Simulation summary

Formula & Space group & System & Theory & Remark & Result \\
\hline
nitratine (NaNO3) & R-3c & +1% uniaxial strain along [11-20] & r2SCAN & doubtful & direction-averaged hole mass m$_{h}$ (harmonic mean) 6.900 m_e \\
HfSiGe2 & R3m & - & PBEsol & - & average electron speed at the Fermi level 2.152 10⁵ m/s \\
Pb$_{2}$TiSnO$_{6}$ & P4/mmm & under 6 GPa & PET-MAD-S 1.6 (machine-learned potential) & - & atomic volume 12.5 A^3/atom \\
Ge$_{3}$Si & P3m1 & -0.75% (0001) biaxial strain & PBEsol & - & atomic volume 21.9 A^3/atom \\
Mn$_{3}$Co$_{2}$NiSi$_{6}$ & Cmmm & same cell size and shape as Mn$_{3}$Co$_{2}$NiGe$_{6}$ & PBEsol & - & mean distance to the closest neighbouring atom 2.428 angstrom; mean distance d$_{avg}$ of the 6 nearest atoms from the Si site 2.448 angstrom \\
BaSrRu$_{2}$O$_{6}$ & Imm2 & +2% (001) biaxial strain & LDA & - & a-axis lattice constant 5.618 angstrom; b-axis length 7.938 angstrom; lattice constant c 5.450 angstrom; density 7.147 g/cm³; mean distance to the closest neighbouring atom 2.086 angstrom; smallest first-neighbour distance of ruthenium 1.965 angstrom \\
Pt$_{3}$RuGe$_{2}$Si$_{2}$ & Pm & - & SCAN & doubtful: it includes the strain energy of another functional's geometry & enthalpy of formation -0.71 eV atom⁻¹ \\
Pb$_{4}$SnTe$_{5}$ & I4/mmm & - & PBEsol & without LO-TO splitting & top zone-centre optical mode 113 cm-1 \\
GaAl$_{2}$P$_{2}$As & P3m1 & - & GFN1-xTB (tight binding) & - & atomic volume 21.9 A^3/atom \\
MoTiN2 & R3m & - & PET-OMAD-S (machine-learned potential) & - & enthalpy of formation -0.91 eV atom⁻¹ \\
ScGa2AlN4 & P3m1 & at 8 GPa & PBE & - & lowest zone-center optical phonon frequency (negative if imaginary) 90.65 cm-1; average high-frequency dielectric constant 5.822 \\
Si$_{2}$CGe & P3m1 & under 4 GPa & GFN1-xTB (tight binding) & - & atomic volume 16.0 A^3/atom \\
Bi$_{2}$RuAlO$_{6}$ & R$\bar{3}$ & - & PBEsol & - & DOS within ~0.2 eV of E$_{F}$ 0.441 states/eV per atom; spin polarization P close to the Fermi level -86.29 %; maximum spin magnetic moment on a single atom 0.718 μB \\
Pt3Al4 & C2/m & - & PBEsol & - & atomic volume 17.1 A^3/atom \\
CSiO$_{4}$ & I$\bar{4}$ & - & r2SCAN & doubtful: it includes the strain energy of another functional's geometry & enthalpy of formation -1.99 eV atom⁻¹ \\
PtNi$_{3}$Si$_{4}$ & Pm & same cell size and shape as PtNi$_{3}$Ge$_{4}$ & PBEsol & - & DOS within ~0.2 eV of E$_{F}$ 0.315 states/eV per atom \\